Simulation summary

Crystal; Case; Theory; Remark; Estimated outward kinetic energy of the ejected HfF5 after a recoil of 16.41 eV [eV]
rearranged form of amorphous HfO2 with F, then modified (O replaced by 2 F: 0.8 per nm²); recoil ejection of HfF from the surface, Hf at z_top − 1.77 Å (z_top = highest atom), HfF kicked as one unit along the outward normal, bonded to the surface via 2 Hf-O and 5 Hf-F, A = 1.19 nm², T = 0 K; r²SCAN molecular dynamics; "not checked against measurements; it probably comes clear as an ion, and the cost of making it neutral is counted; may be off, as the trajectory didn't conserve energy well; a learned potential made the glass"; 0.28